Sn2MgO3 [P3m1, no. 156] by DFT (PBE) → ρ 4.855 g/cm³, avg. NN distance r_NN 2.133 angstrom, cell parameter a 3.355 angstrom, cell parameter along the c axis 10.87 angstrom, mean bond length between the Sn site and its 4 nearest neighbours 2.442 angstrom
WVS3Se [P3m1], +1.6% biaxial strain in the (0001) plane, other dimensions held by PBE+D3(BJ) → avg. NN distance r_NN 2.406 angstrom, d_min(W–first shell) 2.423 angstrom, distance from W to its farthest first-shell neighbor 2.424 angstrom